The (01-12) surface plane of Ti8Al4CN3 (P-3m1) was studied in r²SCAN, where its specific surface energy equals 2.12 J/m^2.
The (0001) surface plane of 1T-HfTe2 was studied in r²SCAN, where its specific surface energy equals 0.04 J/m^2.
Within r²SCAN, the (111) surface plane of GaAl2N3 (Cm) is found to have a specific surface energy of 2.23 J/m^2.
The (100) surface of MgCr2Te4 (Fd-3m) was studied in r²SCAN (remark: may be polar), where its specific surface energy equals 0.51 J/m^2.
The (201) surface plane of AgSe2 (Pa-3) was studied in r2SCAN+rVV10, where its specific surface energy equals 0.55 J/m^2.
Within r²SCAN, the (114) surface plane of KMnTe2 (I-4m2) is found to have a specific surface energy of 0.13 J/m^2.
Within r2SCAN+rVV10, the (10-1) surface of Ba10Bi7Nb3O30 (P-1) (remark: perhaps lowered by a distortion) is found to have a specific surface energy of 0.85 J/m^2.
The (101) surface of TaNbB (Cmcm) was studied in r2SCAN+rVV10, where its specific surface energy equals 3.16 J/m^2.
The (112) surface plane of ZnCrO4 (Cmcm) (NM calculation) was studied in r2SCAN+rVV10, where its specific surface energy equals 0.63 J/m^2.
The (001) surface of Ag4Zn3Al2 (P-1) was studied in r²SCAN, where its specific surface energy equals 0.85 J/m^2.
The (10-10) surface plane of Ho3CuGeS7 (P63) was studied in r²SCAN, where its specific surface energy equals 0.68 J/m^2.
Within r2SCAN+rVV10, the (001) surface of La4SnBi2 (I-42d) is found to have a specific surface energy of 0.94 J/m^2.
The (201) surface plane of YPt2Si (Pnma) was studied in r²SCAN, where its specific surface energy equals 1.48 J/m^2.
Within r²SCAN, the (211) surface plane of SrBi3 (Pm-3m) is found to have a specific surface energy of 0.45 J/m^2.
The (110) surface plane of Lu2MoO6 (C2/c) was studied in r²SCAN, where its specific surface energy equals 0.86 J/m^2.
The (100) surface plane of Nd2SnTe (I41/amd) was studied in r²SCAN, where its specific surface energy equals 0.57 J/m^2.